Computed values

VRe4 (Fmmm)
functional: PET-OMAD-S (machine-learned potential)
energy of formation: 0.09 eV per atom

wurtzite aluminium nitride (P63mc, no. 186), -0.75% biaxial strain in the (0001) plane
functional: PET-MAD-S 1.6 (machine-learned potential)
energy relative to the unstrained cell: 1.587 meV/atom
mean in-plane stress, positive in tension: -3.390 GPa

tetragonal Hf3SnO8 (P-4m2, no. 115)
functional: DFT (PBEsol)
volume: 11.0 Å³ per atom

SnGe4Te5 (Cm), +1.2% biaxial strain in the (001) plane
functional: DFT (PBE)
remark: doubtful
hole mass (harmonic mean over directions): 0.109 m_e